Computed values

Ga2O3 (space group R3m) by evGW0@PBEsol -> calculated minimum direct band gap 3.713 eV [experiment: Ga2O3 (β, C2/m): smallest direct gap = 4.9 eV (ARPES)]
WPt₂Cu intermetallic (space group P4/mmm) by PET-OMAD-S (machine-learned potential) -> formation energy -0.26 eV/atom
HfMo₂Si₂C₅ (space group P3m1) by vdW-DF3-opt2 -> V/N 12.3 Å³ per atom
ordered Ta₄Al₀.₅Ga₀.₅Ge (space group P422), (001)-plane biaxial strain: -1.2% by AM05 -> calculated bandgap 0.00 eV
cesium sodium cadmium telluride (CsNaCdTe₂) (space group I4̄m2) by r2SCAN+D3(BJ) -> formation energy -1.01 eV/atom
HfMoCu intermetallic (space group P4/nmm) by TM (remark: doubtful: the cell isn't fully relaxed) -> V/N 15.9 Å³ per atom
MoNi₅ intermetallic (space group Cmmm) by PET-OMAD-S (machine-learned potential) -> V/N 11.1 Å³ per atom
SC16 GaAs (space group Pa-3), +2.25% biaxial strain in the (111) plane by CHGNet 0.3.0+D3(BJ) (machine-learned potential) -> lowest zone-center optical phonon frequency (negative if imaginary) 44.49 cm^-1